Simulation summary

| formula | symmetry | functional | magnetic moment [Bohr magnetons per atom] |
|---|---|---|---|
| intermetallic TiZn | P4/mmm, tetragonal | r²SCAN | 0.00 |
| MnF3 | I4122 | r2SCAN+U | 0.00 |
| strontium iron ruthenium oxide Sr3Fe2RuO9 | P4/mmm, tetragonal | r²SCAN | 0.72 |
| rock-salt RbBr | Fm-3m | r²SCAN | 0.00 |